formula  space group  functional  average volume per atom [Å3/atom]
intermetallic MoPd5Ag2  I4/mmm  r2SCAN  15
gallium lutetium oxide (GaLuO3)  Cmcm  HSE06  11
Zr3TiPt4Pd8  I4/mmm  r2SCAN  16
zirconium niobium nitride (ZrNb2N)  P4/nmm  PBEsol  15